orthorhombic V6O7F5 (Amm2, #38), ordered Amm2 structure with 43% unlike-atom pairs by PET-OMat-S (machine-learned potential) => energy relative to the Amm2 ordering with 62% unlike pairs -18.33 meV/atom